Q: What does DFT (PBEsol) give for CaBe5P4 in P-3m1?
A: The energy of formation is -0.43 eV/atom.

Task: estimate the DFT (PBEsol) result for RbKNaAs in F4̄3m, cubic.
Answer: energy of formation -0.30 eV/atom

Q: What does r2SCAN+rVV10 give for La₄NiAl₃ in Pmm2, orthorhombic?
A: The energy of formation is -0.34 eV/atom.

Task: estimate the HSE06 hybrid DFT result for NaRhGa in P4/nmm, tetragonal.
Answer: energy of formation -0.46 eV/atom